Calculations on Mg_{In} in bixbyite In2O3 (charge 0, spin 1/2, on the In site with 6 O at a mean 2.19 Å, about C2 symmetry, nucleus: In with 6 O at 2.17 to 2.23 Å, 2.23 Å from the atom with the most spin, mean of 2 alike) with DD-PBE0 on HSE06 geometries (remark: a lower, rearranged state exists) yield an e²Qq/h of ¹¹⁵In of 150 MHz and an integrated spin magnetization in the atom's Voronoi volume of -0.004 electrons.
Calculations on interstitial O in InGaZnO4 (P2/m) (Ga and Zn ordered in rows, charge -1, spin 1/2, about Cs symmetry, nucleus: In with 6 O at 2.12 to 2.24 Å, 5.96 Å from the atom with the most spin, mean of 2 alike) with r2SCAN on HSE06 geometries (remark: this charge is never the stable one; the state is in doubt) yield an e²Qq/h of ¹¹⁵In of 175 MHz and an integrated spin magnetization in the atom's Voronoi volume of 0.001 electrons.